{"formula": "transition state of phosphorus in-diffusion at the (100) surface of copper", "case": "1.7 phosphorus atoms per square nanometre, between its most stable site on the surface and its most stable site 2.15 to 4.3 Å down", "xc": "rev-vdW-DF2", "remark": "the saddle leads to a state with a displaced host atom", "height of P above the clean surface's top atoms [Å]": -3.43, "distance from P to the nearest Cu [Å]": 2.10, "Bader charge of P [e]": -0.25}
{"formula": "interstitial phosphorus impurity just beneath the (110) face of molybdenum", "case": "1.8 P/nm², most stable site at depth ≤ 2.15 Å", "xc": "rev-vdW-DF2", "remark": "metastable, as a structure with a displaced host atom lies over 1 eV lower", "height of P above the clean surface's top atoms [Å]": -2.11, "distance from P to the nearest Mo [Å]": 2.16, "Bader charge of P [e]": -0.79}